First-principles data

antiperovskite Sr3SnO (Pm-3m); DFT-LDA; average volume per atom 25 Å^3/atom
monoclinic Cu2GeS3 (Cc); PET-OMAD-S (machine-learned potential); average volume per atom 18 Å^3/atom
LaRb2CsF6 (C2/m); HSE; average volume per atom 25 Å^3/atom
AlCo (P213); GGA-PBEsol; average volume per atom 12 Å^3/atom
In2IrO6 (Pnnm); r2SCAN+D3(BJ); average volume per atom 13 Å^3/atom
Ga3Zn3V (R-3m); PET-MAD-S 1.6 (machine-learned potential); average volume per atom 16 Å^3/atom
Ca4H6BrCl (C2/m); GGA-PBEsol; average volume per atom 14 Å^3/atom
SnCd2Se4 (Fmm2); r²SCAN; average volume per atom 30 Å^3/atom